[r2SCAN+rVV10] shorted FeCAP made of (001)-oriented Pca21 Hf0.5Zr0.5O2 and W(110) electrodes, 8 cation planes thick, ordered alloy, bcc W strained to fit the film, abrupt single-domain model, polarization counted from cubic fluorite, with 1/2 O added and 1/2 H added for each outermost cation at its top interface, polarized toward the top interface (remark: the same calculation in HSE06 missed its lab check): Schottky barrier for electrons ΦBn (P away from the contact) = 1.55 eV, n-type Schottky barrier with polarisation pointing towards the interface = 1.63 eV, EF − EV at the interface that the polarisation points away from = 3.06 eV, hole Schottky barrier height with polarization pointing toward the interface = 2.98 eV
[r2SCAN+rVV10] a-Si3N4 with an areal density of 4.3 per nm² for NH2 and 4.3 per nm² for NH, reaction N-H* + MoCl5 → N-MoCl4* + HCl at a full inhibitor layer of pivalic acid (bound by tBuCOOH + NH2* → C5H9O2* + NH3; 3.4 per nm²), 1.16 nm² supercell (remark: not checked against measurements; from a constrained structure, not a true saddle; its edge-sharing tetrahedra may be unusually reactive; one patch of a glass that a learned potential made; the slab has a lower form): transition-state energy referenced to the reactants at infinite separation = 5.13 eV, ETS − EIS, with the adsorbed state as initial state (IS) = 5.67 eV, change in transition-state energy on inhibition, inhibited minus uninhibited, most favourable site on each surface = 6.13 eV
[transition-state theory on r2SCAN+rVV10] bare Ru(0001), NH3 adsorbed on a full inhibitor layer of (dimethylamino)trimethylsilane (bound by SiMe3(NMe2) → SiC5H14N* + ½ H2; 1.9 per nm²), 1.57 nm² cell, gas at 10 Pa (remark: this method missed its lab check on layers' densities and losses): common logarithm of the fraction of sites occupied by the intact molecule at equilibrium at 250 °C, disregarding reactions = -4.8
[optB88-vdW//rev-vdW-DF2] (10-11)-oriented, nitrogen-terminated epsilon-phase TaN with an atomic bromine overlayer, surface cell area 1.12 nm² (remark: not checked against measurements): mean reaction energy per adsorbate for forming the adlayer from Br2(g), at 0.9 nm⁻² = -3.10 eV, mean reaction energy per adsorbate for forming the adlayer from Br2(g), at 1.8 nm⁻² = -3.11 eV, mean reaction energy per adsorbate for forming the adlayer from Br2(g), at 3.6 nm⁻² = -3.11 eV, mean reaction energy per adsorbate for forming the adlayer from Br2(g), at 4.5 nm⁻² = -2.88 eV, mean reaction energy per adsorbate for forming the adlayer from Br2(g), at 5.4 nm⁻² = -2.71 eV, mean reaction energy per adsorbate for forming the adlayer from Br2(g), at 6.3 nm⁻² = -2.56 eV
[PBEsol (partly with r2SCAN force constants) + T-matrix and Boltzmann transport] zinc-blende InP (F-43m, #216), cobalt substituting for indium, charge state -1, 3 unpaired electrons, free-carrier scattering neglected, defect concentration 1 × 10²⁰ cm⁻³ (remark: the same calculation in r2SCAN missed its lab check on dopants that give free carriers; the defect's scattering is probably a little low; leaves out scattering by the defect's spin or reorientation): average phonon-defect scattering rate at 0.5 THz = 0.029 ns⁻¹, average phonon-defect scattering rate at 1 THz = 0.86 ns⁻¹, average phonon-defect scattering rate at 1.5 THz = 10 ns⁻¹, average phonon-defect scattering rate at 2 THz = 45 ns⁻¹, average phonon-defect scattering rate at 3 THz = 100 ns⁻¹
[r2SCAN+rVV10] a 6-atom Ir cluster on monolayer 1T-PtSe2, unreacted with the surface (remark: this method missed its lab check; rests on an intact structure that is metastable against reacting with the surface): energy of the heaped or upright form less the flat-lying form = -0.56 eV
[RPBE-D3//r2SCAN+rVV10] atomic I adsorbed on hydroxylated α-Al2O3(0001), with 15.3 bridging OH per nm², 0.73 adsorbates per nm² (remark: not checked against measurements): adsorption energy (negative if bound) = -0.85 eV, adsorption energy relative to ½ I2 = 0.15 eV
[r2SCAN with half a core hole] a-InGaZnO4 obtained at a quenching rate of 3 K ps⁻¹, O atom (neighbours In at 2.06 Å (which has 6 O), In at 2.09 Å (5 O), In at 2.13 Å (6 O)), non-defective cell, melt-quench realization 4, spectrum broadened by 1 eV, photon energies calibrated using the experimental ZnO peak (remark: not checked against measurements; a learned potential made the glass): O K-edge absorption cross section at the 1st of 3 peaks = 0.93 Mb, oxygen K-edge photoabsorption cross section at peak 2 of 3 = 1.03 Mb, photoabsorption cross-section σ at the 3rd of 3 O K-edge peaks = 0.57 Mb
[HSE06 hybrid DFT] diamond cubic Si (Fd-3m), Al on Si's site next to a vacancy of Si, charge 0, spin 1/2, about C2h symmetry, nucleus: Si with 3 Si at 2.35 to 2.40 Å and 1 Al at 2.78 Å, 3.69 Å from the atom with the most spin, mean of 4 alike (remark: sensitive to the k-mesh; rough, as it's sensitive to the k-mesh; the isotropic part lacks core polarization): ²⁹Si isotropic hf coupling (Axx + Ayy + Azz)/3 = -44.9 MHz, anisotropic HF interaction constant b for ²⁹Si (defined by A∥ = a + 2b) = -6.56 MHz
[RPBE on rescaled r2SCAN geometries] Ag (Fm-3m), free-standing 1.06 nm diameter [100] nanowire, 21 atoms per repeat, 300 K, current along the wire (remark: not checked against measurements): G_ball = 9.76 G₀, conductance per unit cross-section in the ballistic limit = 0.813 ×10¹⁵ S/m², ballistic conductance per unit area relative to bulk = 0.988, relative conductivity σ/σ_bulk (constant-τ approximation, same τ for both) = 0.764
[r2SCAN (VASP)] AlP (F-43m, #216), In_Al at the (111) intrinsic stacking fault, charge q = 0, vs. the same site in the bulk crystal (remark: not checked against measurements): site energy at 0.4 Å from the fault center toward the cation face (hexagonal stacking) = -0.017 eV, site energy at 2.8 Å from the fault center toward the anion face (hexagonal stacking) = -0.019 eV, segregation energy in a cubic-stacked layer 3.6 Å from the fault centre towards the cation face = 0.004 eV, site energy E_site in cubic (ABC) stacking at a distance of 5.9 Å from the central plane of the fault in the anion-face direction = 0.002 eV, segregation energy in a cubic-stacked layer 9.9 Å from the fault centre towards the cation face = 0.000 eV
[r2SCAN + T-matrix] C (Fd-3m, #227), substitutional tin impurity, charge-neutral (remark: not checked against measurements): resonant frequency of phonon–defect scattering = 6.4 THz
[r2SCAN-D4//ωB97X-D3(BJ)] gaseous SiCl2(NH2)2, name: diaminodichlorosilane (remark: not checked against measurements): vertical IP = 9.64 eV, adiabatic ionization energy = 9.01 eV
[r2SCAN meta-GGA] Ga2O3 in the amorphous phase, O atom (bonded to 3 Ga; 3.38 Å from the defect) at an O vacancy holding two H (charge +2; as one H on metal and a hydroxyl; the missing O was bonded to 3 Ga; nearest metals Ga at 1.8 Å, Ga at 1.9 Å, Ga at 2.4 Å, Ga at 3.1 Å and Ga at 3.5 Å) (remark: such values missed their lab check; a learned potential made the glass): ¹⁷O quadrupolar coupling constant C_Q = 6.12 MHz, asymmetry parameter η of the electric field gradient tensor = 0.42
[GGA-PBEsol] CaTiO3 in the perovskite structure with 1 Nb and 1 N substituting for Ti and O, respectively, per 8 f.u., most stable configuration found, fully relaxed, P1 symmetry, pseudocubic a ≤ b ≤ c, clamped single-domain values at 0 K (remark: the same calculation in r2SCAN+rVV10 missed its lab check; functionals disagree on how polar it is; the cell is polar, so this may be a frozen ferroelectric's response; r2SCAN+rVV10 overestimates undoped CaTiO3's permittivity): effective k value along a over ±1 MV/cm = 155, a-axis polarisation induced by a field of 1 MV/cm in the less polarisable sense = 9.85 μC/cm2, energy stored per unit volume at 1 MV/cm along a, in the less easily polarised sense = 4.20 J/cm³, a-axis polarisation induced by a field of 1 MV/cm in the more polarisable sense = 17.35 μC/cm2, energy stored per unit volume at 1 MV/cm along a, in the more easily polarised sense = 8.44 J/cm³
[binary-encounter-Bethe (BEB) theory on Hartree-Fock orbitals with an ωB97M-V threshold] gaseous MoOCl(NMe2), name: chloro(dimethylamido)oxomolybdenum (remark: not checked against measurements; Hartree-Fock's electronic state may differ from DFT's; a ground state's spin is unsure): maximum total EI cross section = 15.7 Å², electron energy at the peak of the ionisation cross section = 80 eV